Task: estimate the r²SCAN+rVV10 result for the reaction O-H* + ZrCl4 → O-ZrCl3* + HCl (first ligand exchange) on α-cristobalite SiO2(101) with 4.9 single silanols per nm² (1.63 nm² cell) (remark: not checked against measurements).
Answer: pre-reaction adsorption energy, negative when bound -1.18 eV, ΔE_rxn from the separated reactants to the separated products -0.44 eV, reaction energy from separated reactants to separated products, best site found -0.62 eV, ΔE_rxn from the separated reactants to the adsorbed products, prior to desorption -0.61 eV and product desorption energy 0.18 eV

Task: estimate the r²SCAN+rVV10 result for one adsorbed Cu atom at a B-type step (triangular, {111}-like step face) on Cu(111).
Answer: distance to the nearest Cu atom at the step's foot 2.35 angstrom, QTAIM charge at the foot of the step 0.01 e and magnitude of the Hirshfeld-partitioned spin moment at the step foot 0.00 μB

Task: estimate the r2SCAN meta-GGA result for cubic GaAs [F-43m, No. 216] ((111) equi-biaxial tensile straining with free Poisson relaxation perpendicular to the plane).
Answer: mean in-plane Cauchy stress at a biaxial strain of 0.8% 1.32 GPa, mean in-plane Cauchy stress at a biaxial strain of 2% 3.14 GPa, mean in-plane Cauchy stress at a biaxial strain of 4% 5.75 GPa, mean in-plane Cauchy stress at a biaxial strain of 6% 7.81 GPa, mean in-plane Cauchy stress at a biaxial strain of 8% 9.44 GPa and mean in-plane Cauchy stress at a biaxial strain of 10% 10.7 GPa

Q: What does r²SCAN+rVV10 on rescaled rev-vdW-DF2 geometries give for Cl in place of one Rh atom 4.5 Å below the stepped Rh(211) surface (remark: the same calculation in rev-vdW-DF2 missed its lab check on pure metals; the slab may have a lower magnetic state)?
A: The substitution energy of Cl for Rh (Cl referenced to gas-phase HCl minus ½ H2, Rh to solid Rh) is 3.62 eV.